[the Boltzmann equation for a metal (on r2SCAN's electron-phonon coupling, with PBEsol's spin-orbit correction)] TaHfN (P-3m1, #164), spin-orbit: if heavy: phonon-limited electrical resistivity at room temperature = 52.19 μΩ-cm, minimum over directions of the phonon-limited resistivity ρ at room temperature (r2SCAN, with SOC correction if any) = 34.92 μΩ-cm, ρ_max/ρ_min over directions (r2SCAN, SOC-corrected where applicable) = 1.99, conduction-electron mean free path at room temperature calculated with r2SCAN plus any correction for spin-orbit interaction = 10.5 nm, τ_Drude (300 K, r2SCAN, SOC-corrected where applicable) = 20.8 fs, 300 K resistivity of 8-nm-wide square nanowires from r2SCAN, corrected for spin-orbit interaction where applicable = 79.5 μΩ-cm